Simulation summary

[DFT (r2SCAN)] Ca6In2NF in Fm-3m: calculated band-gap energy = 0.00 eV